Task: estimate the rev-vdW-DF2 result for the reaction SiCl(CH3)3* → Si(CH3)3* + Cl* on Ru(0001) (remark: this method missed its lab check).
Answer: activation barrier from the adsorbed reactant 0.54 eV and energy of the transition state relative to the gas-phase reactant -0.16 eV

Q: What does transition-state theory on rev-vdW-DF2//r²SCAN+rVV10 (no better than guessing on published processes) give for the initial uptake of bis(ethylcyclopentadienyl)ruthenium after the inhibitor acetic acid (100 Pa; a full layer wherever it stays) on clean Ru(0001) vs. methylated amorphous SiO2 as a proxy for SiOCH, with Si-CH3 and OH densities of 2.8 and 1.4 nm⁻² (precursor supplied at 10 Pa) (remark: this method missed its lab check on sticking probabilities; first steps on ideal surfaces, not a film's selectivity; one patch of a glass that a learned potential made; the slab may have a lower form; this approach missed its lab check on selectivity; uptake on Ru(0001) is rough)?
A: The log10 of the uptake rate on Ru(0001) over that on SiOCH (150 °C) is -14.3, the log10 of the uptake rate on Ru(0001) over that on SiOCH (250 °C) is -12.7 and the log10 of the uptake rate on Ru(0001) over that on SiOCH (350 °C) is -11.5.